Computed values

When palladium at a substitutional site (Pd_C) in diamond (C) is calculated with DD-RSH-CAM, the zero phonon line (electron capture at charge +1) is 3.08 eV, the relaxation energy (electron capture at charge +1) is 0.29 eV, the mean phonon energy (electron capture at charge +1) is 86 meV, the lower bound on the Huang Rhys factor (electron capture at charge +1) is 3.4, the classical barrier to nonradiative capture (electron capture at charge +1) is 6.63 eV and the emission peak if radiative (electron capture at charge +1) is 2.79 eV.

We ran hybrid DFT (HSE06) on substitutional vanadium on the boron site in h-BN (P63/mmc) (remark: this method missed its lab check on levels) and found that its zero phonon line (electron capture at charge +1) is 3.49 eV, its relaxation energy (electron capture at charge +1) is 0.45 eV, its mean phonon energy (electron capture at charge +1) is 140 meV, its lower bound on the Huang Rhys factor (electron capture at charge +1) is 3.2, its classical barrier to nonradiative capture (electron capture at charge +1) is 5.15 eV and its emission peak if radiative (electron capture at charge +1) is 3.04 eV.